DFT results

| Formula | System | Functional | Remark | Distance from W to its nearest neighbor [Å] |
|---|---|---|---|---|
| added W atom in a-Al3O3N | in the +2 charge state, mean over the most stable site of each cell | DFT (r2SCAN) | this method missed its lab check; a learned potential made the glass | 1.91 |